Calculated properties

Task: estimate the DFT-r2SCAN result for ordered Ba₀.₅Ca₀.₅Si (Amm2, no. 38).
Answer: Ba 5p orbital occupancy per atom 6.0, normalized first moment of the occupied Ba 5p projected density of states about E_F -13.85 eV, Si 3p orbital occupancy per atom 3.6 and normalized first moment of the occupied Si 3p projected density of states about E_F -2.54 eV

Q: What does r2SCAN+rVV10 give for Pd(AsF₆)Cl (P1, no. 1)?
A: The Cl 3p orbital occupancy per atom is 5.2, the occupied Cl 3p band center relative to the valence band maximum is -2.34 eV, the F 2p orbital occupancy per atom is 5.5 and the occupied F 2p band center relative to the valence band maximum is -4.51 eV.

Task: estimate the r2SCAN+rVV10 result for Na3Ag2Br5 (I4/mmm).
Answer: Ag 4d orbital occupancy per atom 9.9, occupied Ag 4d band center relative to the valence band maximum -2.43 eV, Br 4p orbital occupancy per atom 5.7 and occupied Br 4p band center relative to the valence band maximum -2.65 eV

Q: What does DFT-r2SCAN give for rock-salt ThS?
A: The Th 6d orbital occupancy per atom is 2.7, the Th 5f orbital occupancy per atom is 0.7, the normalized first moment of the occupied Th 5f projected density of states about E_F is -2.05 eV, the S 3p orbital occupancy per atom is 4.2 and the normalized first moment of the occupied S 3p projected density of states about E_F is -5.41 eV.

Task: estimate the DFT-r2SCAN result for Ag₃Au₈In₂ (Cmmm, no. 65).
Answer: In 5p orbital occupancy per atom 2.1 and normalized first moment of the occupied In 5p projected density of states about E_F -3.90 eV

Task: estimate the r2SCAN+rVV10 result for FrGdGeS₄ (P2₁2₁2₁, no. 19).
Answer: Gd 5d orbital occupancy per atom 1.7, Gd 4f orbital occupancy per atom 7.1, occupied Gd 4f band center relative to the valence band maximum -4.10 eV, Ge 4s orbital occupancy per atom 1.1, occupied Ge 4s band center relative to the valence band maximum -9.72 eV and Ge 4p orbital occupancy per atom 2.2

Task: estimate the DFT-r2SCAN result for SrPd₄GaSn₂ (R3̄m, no. 166).
Answer: Pd 4d orbital occupancy per atom 9.4, normalized first moment of the occupied Pd 4d projected density of states about E_F -3.29 eV, Ga 4s orbital occupancy per atom 1.2, normalized first moment of the occupied Ga 4s projected density of states about E_F -7.20 eV, Ga 4p orbital occupancy per atom 2.1 and normalized first moment of the occupied Ga 4p projected density of states about E_F -4.17 eV

Q: What does DFT-r2SCAN give for LaOs₂Al₂B (P4/mmm, no. 123)?
A: The La 5d orbital occupancy per atom is 2.2, the normalized first moment of the occupied La 5d projected density of states about E_F is -2.75 eV, the La 4f orbital occupancy per atom is 0.2, the normalized first moment of the occupied La 4f projected density of states about E_F is -1.73 eV, the Os 5d orbital occupancy per atom is 7.1 and the normalized first moment of the occupied Os 5d projected density of states about E_F is -3.01 eV.

Task: estimate the DFT-r2SCAN result for AgInTeS₄ (Imma, no. 74).
Answer: Ag 4d orbital occupancy per atom 9.8, occupied Ag 4d band center relative to the valence band maximum -3.01 eV, In 5s orbital occupancy per atom 0.9, occupied In 5s band center relative to the valence band maximum -6.39 eV, In 5p orbital occupancy per atom 1.6 and Te 5s orbital occupancy per atom 2.0

Q: What does DFT-r2SCAN give for Hf₂ZrZnN (Cmcm, no. 63)?
A: The N 2p orbital occupancy per atom is 4.1 and the normalized first moment of the occupied N 2p projected density of states about E_F is -5.20 eV.

Q: What does DFT-r2SCAN give for Nb₂Mn₃Ir (C2/m, no. 12)?
A: The Nb 4d orbital occupancy per atom is 4.3, the normalized first moment of the occupied Nb 4d projected density of states about E_F is -2.06 eV, the Mn 3d orbital occupancy per atom is 5.6, the normalized first moment of the occupied Mn 3d projected density of states about E_F is -2.84 eV, the Ir 5d orbital occupancy per atom is 7.9 and the normalized first moment of the occupied Ir 5d projected density of states about E_F is -3.68 eV.

Task: estimate the DFT-r2SCAN result for Mg₃TaRh₄ (Pmmm, no. 47).
Answer: Ta 5d orbital occupancy per atom 3.8, normalized first moment of the occupied Ta 5d projected density of states about E_F -3.61 eV, Rh 4d orbital occupancy per atom 8.6 and normalized first moment of the occupied Rh 4d projected density of states about E_F -2.53 eV